Simulation summary

When a Bi-for-Si substitution (Bi_Si) (site 2 of 3) in C2SiV (P3m1, #156) (1-in-12 replacement) is calculated with DFT-PBEsol, the substitution energy E_sub is 3.69 eV.